r2SCAN meta-GGA gives Pt2Ag5Au5 (space group Pmmm) (-2% uniaxial strain along [010]) a density of states within about 0.4 eV of the Fermi level of 0.346 states/eV per atom and a uniaxial stress, positive in tension of -1.319 GPa.